Calculated properties

optB86b-vdW predicts that a 4-layer stack of MoSi2N4 in AbBcBbA BcCaCcB AbBcBbA BcCaCcB stacking (sites lettered from the bottom, anions in capitals) (remark: not checked against measurements) has an average electrostatic potential at the atoms of layer 2 relative to those of layer 1 (layers numbered from the bottom) of 135.0 mV, an average electrostatic potential at the atoms of layer 3 relative to those of layer 2 (layers numbered from the bottom) of -132.0 mV and an average electrostatic potential at the atoms of layer 4 relative to those of layer 3 (layers numbered from the bottom) of 131.0 mV.
harmonic transition-state theory on RPBE//rev-vdW-DF2 gives the dissociation of adsorbed H₂O into adsorbed OH and H on O-precovered Ir(111) (5.8 O atoms per nm²) (in-plane cell area 1.03 nm²) a log10 of the forward rate coefficient in s⁻¹ at 200 °C of 2.3, a log10 of the forward rate coefficient in s⁻¹ at 300 °C of 4.1, a log10 of the forward rate coefficient in s⁻¹ at 400 °C of 5.3 and a common logarithm of the rate constant of the back reaction in s⁻¹ per site, at 300 °C and unit coverages of 7.8.
r2SCAN+rVV10 predicts that the reaction Hf(NMe2)4 → C8H23HfN4* + H* (by C-H scission; Hf(NMe2)4 = tetrakis(dimethylamido)hafnium) at a full inhibitor layer of N,N-dimethylaniline (bound by PhNMe2 → C8H10N* + ½ H2; 1.9 per nm²), less one molecule per cell, on clean Ru(0001) (A = 1.57 nm² per cell) (remark: not checked against measurements) has a transition-state energy referenced to the reactants at infinite separation of -2.11 eV, an ETS − EIS, with the adsorbed state as initial state (IS) of 0.38 eV, a change in transition-state energy due to the inhibitor (inhibited − uninhibited, most favorable site on each) of 1.46 eV and an energy change of reaction from isolated reactants to adsorbed products of -2.79 eV.
ωB97X-D3(BJ) gives gaseous Ru(Me-amd)2⁻ (doublet, anion of: bis(N,N'-dimethylacetamidinato)ruthenium) (remark: more diffuse functions might bind the anion more) a net Hirshfeld charge on the Ru atom of 0.07 e, a Hirshfeld charge on each N,N'-dimethylacetamidinato ligand of -0.53 e, a Ru Hirshfeld spin population of 0.95 and a Hirshfeld spin population on each N,N'-dimethylacetamidinato ligand of 0.03.
optB88-vdW//r2SCAN+rVV10 gives the reaction [C11H19O2]* + Mo(CO)6 → [C11H19O2]Mo(CO)5* + CO at a full inhibitor layer of 2,2,6,6-tetramethyl-3,5-heptanedione (enol) (bound by Hthd + OH* → C11H19O2* + H2O; 1.4 per nm²) on amorphous SiO₂ with 4.1 OH/nm² (A = 1.45 nm² per cell) (remark: not checked against measurements; an unconfirmed saddle; one patch of a glass that a learned potential made; the reference layer relaxed to a lower form; the slab has a lower form) a transition-state energy referenced to the reactants at infinite separation of 1.29 eV and an ETS − EIS, with the adsorbed state as initial state (IS) of 2.05 eV.
r²SCAN predicts that Y/F co-substituted polar orthorhombic ZrO₂, Y at 6.25% of the cation sublattice and F at 3.12% of the anion sublattice (fully relaxed, one Zr₃₀Y₂O₆₂F₂ special quasirandom structure (SQS), single-domain, x_1 along the long axis and x_3 along P, with P referenced to fluorite) (remark: not checked against measurements) has an elastic constant C44 of 83 GPa, an elastic constant C55 of 79 GPa and an elastic constant C66 of 114 GPa.
r²SCAN gives scandium-doped wurtzite AlN (41.7% of cation sites) ((0001) film, +3% biaxial strain, one Al₂₈Sc₂₀N₄₈ SQS, single-domain) (remark: not checked against measurements; functionals disagree widely) a d33,f along the film normal of 37.50 pm/V.
LAK on r2SCAN geometries gives a Zn atom (neighbours O at 1.92, 1.99, 1.99 and 2.11 Å; H at 1.88 Å; nearest metal Zn at 2.78 Å; 1.88 Å from the defect) at interstitial H (charge 0; as H on metal; nearest metals Zn at 1.8 Å, Zn at 1.9 Å, In at 2.5 Å, Ga at 2.8 Å and Zn at 3.4 Å) in amorphous InGaZnO4 (cooled at 3 K/ps) (remark: a learned potential made the glass; the structure isn't a minimum in HSE06; this form is never the stable one in HSE06) a s-projected atomic spin population (PAW sphere) of -0.009 electrons, a p-orbital spin population in the atom's PAW sphere of 0.002 electrons and a d-projected spin population within the atomic PAW sphere of 0.052 electrons.
rev-vdW-DF2 gives the reaction 2 RuCp2(g) + 3 SiH3N(CH3)2(g) → Ru2Si3(s) + 3 CH3NCH2(g) + 10 C2H2(g) + 6 H2(g) (remark: this method missed its lab check, putting depositions too far uphill) a ΔE_elec of reaction of 21.96 eV, a Gibbs reaction energy at 200 °C, all gases at 1 bar each of 10.23 eV, a Gibbs reaction energy at 300 °C, all gases at 1 bar each of 8.11 eV and a Gibbs reaction energy at 400 °C, all gases at 1 bar each of 5.97 eV.
PBE0-D3(BJ)//ωB97X-D3(BJ) gives gaseous InH3(OH2) (name: aquatrihydridoindium) (remark: not checked against measurements) a vertical ionization potential of 9.73 eV, an adiabatic ionisation energy (cation relaxes to weakly associated fragments) of 8.67 eV, an adiabatic electron affinity (anion is a weakly bound complex of fragments) of 0.58 eV and a vertical detachment energy of the anion (weakly bound fragments) of 1.68 eV.
PBEsol gives the band of the antisymmetric N-C stretch of CH3 bonded to N (mixed with the skeletal bend at Al bonded to four N; one mode per cell) at the reacting site after the step SiMe3(NMe2) → SiMe3* + NMe2* on bare AlN(10-10) (in-plane cell area of 0.9 nm²) (remark: not checked against measurements; the product may have lower forms; rough, from few k-points) an IR intensity per cell summed over both in-plane directions of 150 km/mol.
ωB97M-V//ωB97X-D3(BJ) predicts that gaseous GeF3(NMe3) (name: trifluoro(trimethylamine)germanium) (remark: not checked against measurements) has an ionization energy (adiabatic) of 6.33 eV.
rev-vdW-DF2 predicts that an ordered monolayer of the phosphonic acid C8H19O3P (R-PO(OH)2 → RPO3H* + H*, R = octyl, H* on a surface anion) on bare α-Al2O3(0001) (2.56 molecules per nm², 1 per cell) (remark: protons moved, so the layer isn't quite the equation's product; includes a rearrangement of the surface) has a total number of gauche linkages in the tails of 0 per cell, a mean number of surface anchoring bonds of 3 per molecule and an average O(molecule)–Al(surface) bond distance of 1.82 angstrom.
r2SCAN-D4//ωB97X-D3(BJ) predicts that the gas-phase dissociative electron attachment e⁻ + TaFCl4 → TaCl4⁻ + F (remark: not checked against measurements; a ground state's spin is unsure) has a thermochemical reaction threshold ΔE(0 K) of 3.81 eV.
ωB97M-V//ωB97X-D3(BJ) predicts that gaseous AlH(OSiMe3) (name: hydrido(trimethylsiloxo)aluminium) has an Al(3p) character of the attached electron's orbital at the anion's equilibrium geometry of 44 %, an Al(3s) character of the attached electron's orbital at the anion's equilibrium geometry of 33 %, a H(1s) character of the attached electron's orbital at the anion's equilibrium geometry of 15 % and an RMS radius of the excess-electron orbital in the relaxed anion of 2.0 angstrom.
r2SCAN-D4//rev-vdW-DF2 gives the sublimation Zr2(thd)2(OiPr)6(s) → Zr2(thd)2(OiPr)6(g) (molecular crystal, space group P-1, 1 formula unit per primitive cell, an ordered model of a disordered crystal) (remark: the same calculation in rev-vdW-DF2 missed its lab check on differences between like compounds) an electronic sublimation energy (no vibrational corrections) of 165.7 kJ/mol, a molar enthalpy of sublimation at T = 298 K of 164.0 kJ/mol and a ΔE_disp (D4 part of the static sublimation energy) of 126.3 kJ/mol.